DFT results

Pt incorporated on the Zr sublattice (Pt$_{\mathrm{Zr}}$) in monoclinic zirconium dioxide (P2$_{1}$/c, No. 14) (charge +1, spin 1/2, about C1 symmetry, nucleus: O with 1 Pt at 1.93 Å and 2 Zr at 2.34 to 2.38 Å, with the most spin) was studied in PBEsol on HSE06 geometries, where its isotropic ¹⁷O hyperfine constant A$_{iso}$ equals -17.6 MHz, its electron–nuclear dipolar coupling constant T for ¹⁷O (A∥ = A$_{iso}$ + 2T) equals -62.2 MHz, its e²qQ/h for ¹⁷O equals 7.54 MHz and its site spin magnetisation (Voronoi-cell integration) equals 0.415 electrons.